Calculated properties

r2SCAN+D3(BJ) predicts that Sb substituting for Se (site 6 of 6) in SnPt3S2Se6 (P3m1) (1 in 24) has a D(E) averaged from about 0.4 eV below to about 0.4 eV above EF of 0.162 states/eV per atom.
PBE+D3(BJ) gives Ta substituting for Nb in NbMoS4 (Cm) (16.7% Ta) (remark: doubtful) a D(E) averaged from about 0.4 eV below to about 0.4 eV above EF of 0.435 states/eV per atom.
PBEsol predicts that Ga substituting for Si (4-fold site) in ZrCuSi2 (P4/nmm) (1 in 16) (remark: doubtful) has a D(E) averaged from about 0.4 eV below to about 0.4 eV above EF of 0.391 states/eV per atom.
PBEsol gives a neutral Mg vacancy in Mg2PtAg (P4/mmm) (32-atom cell) a D(E) averaged from about 0.4 eV below to about 0.4 eV above EF of 0.320 states/eV per atom.
rSCAN gives As substituting for O (next to 2 Rh and 1 Ru) in O4 Rh1 Ru1 (P2_1/c) (12.5% As doping) a D(E) averaged from about 0.4 eV below to about 0.4 eV above EF of 0.470 states/eV per atom.
PBEsol predicts that B2 TiOs (Pm-3m) has a D(E) averaged from about 0.4 eV below to about 0.4 eV above EF of 0.221 states/eV per atom, a free-carrier plasma energy averaged over all directions of 4.641 eV and a ρ0λ averaged over transport directions of 18.23 10⁻¹⁶ Ω m².
PBEsol predicts that Ge2 Ta1 (P6_222) has a D(E) averaged from about 0.4 eV below to about 0.4 eV above EF of 0.328 states/eV per atom.
PBEsol gives Mo substituting for Nb (site 2 of 2) in NbSiC2 (P3m1) (1 in 8) a D(E) averaged from about 0.4 eV below to about 0.4 eV above EF of 0.320 states/eV per atom.
RPBE predicts that Y substituting for Sr in Cu1 O3 Sr2 (Immm) (25% Y doping) (remark: doubtful) has a D(E) averaged from about 0.4 eV below to about 0.4 eV above EF of 0.249 states/eV per atom.
SCAN predicts that HfZrNb2N4 (Pmm2) has a D(E) averaged from about 0.4 eV below to about 0.4 eV above EF of 0.361 states/eV per atom.
AM05 gives Bi2 Fe2 Rb1 (I4/mmm) a D(E) averaged from about 0.4 eV below to about 0.4 eV above EF of 0.539 states/eV per atom, a spin polarisation in the vicinity of the Fermi level of -0.01 % and a largest local magnetic moment (spin contribution) of 2.287 μB.
PBE gives GeSi3C3Sn (R3m) a D(E) averaged from about 0.4 eV below to about 0.4 eV above EF of 0.134 states/eV per atom.